Computed values

Formula, Space group, Theory, Remark, Mixing enthalpy with respect to P4/mmm MnFe3 and P4/mmm MnCo3 [meV atom⁻¹]
MnFeCo2, P4/mmm, PBE, doubtful: it includes the strain energy of another functional's geometry, -100.1
Co5FeMn2, I4/mmm, PBE, doubtful: it includes the strain energy of another functional's geometry, -45.44